Calculated properties

PET-OMAD-S (machine-learned potential) predicts that Au2In4AgSn3 (Amm2) (remark: doubtful: the cell and its end members may not have kept one structure) has an energy of mixing from AuIn2Sn2 and AuIn2Ag2 in the Fmm2 structure of 33.42 meV/atom.